Computed values

* triclinic Hg2ZnO6Se in P-1: r2SCAN mean Bader effective charge QB of Hg 1.04 e, mean Bader effective charge QB of Zn 1.45 e, mean Bader effective charge QB of Se 2.95 e, mean Bader effective charge QB of O -1.08 e
* KMnPaO5 in C2/c: r²SCAN+U mean Bader effective charge QB of K 0.86 e, mean Bader effective charge QB of Mn 1.92 e, mean Bader effective charge QB of Pa 3.00 e, mean Bader effective charge QB of O -1.16 e
* trigonal NiMgSrF6 in P-31c: r²SCAN+U mean Bader effective charge QB of Sr 1.76 e, mean Bader effective charge QB of Mg 1.79 e, mean Bader effective charge QB of Ni 1.48 e, mean Bader effective charge QB of F -0.84 e
* monoclinic W3TaTi in Cm: r2SCAN mean Bader effective charge QB of Ti 1.21 e, mean Bader effective charge QB of Ta 0.60 e, mean Bader effective charge QB of W -0.60 e